Calculations on the reaction B(NH2)(g) + e⁻ → B⁺(g) + NH2(g) + 2e⁻ with PBE0-D3(BJ)//ωB97X-D3(BJ) (remark: not checked against measurements) yield a 0 K thermochemical threshold energy of 14.18 eV.
With PBE0-D3(BJ)//ωB97X-D3(BJ), we obtain for the gas-phase DEA channel Mo(NH2)3 + e⁻ → Mo(NH2)2⁻ + NH2 (remark: not checked against measurements) a 0 K thermochemical threshold energy of 3.23 eV.
Calculations on ClF(g) + e⁻ → Cl(g) + F⁻(g) with CCSD(T)//ωB97X-D3(BJ) (remark: not checked against measurements) yield a 0 K thermochemical threshold energy of -0.81 eV.
With B2GP-PLYP-D3(BJ)//ωB97X-D3(BJ), we obtain for e + RuI(CO)2 → CO + RuI(CO)+ + 2e (dissociative ionization, gas phase) (remark: not checked against measurements) a 0 K thermochemical threshold energy of 10.45 eV.